First-principles data

With PET-OMat-S (machine-learned potential), we obtain for RbSbTe2 [R-3m, rhombohedral] a formation energy of -0.52 eV/atom.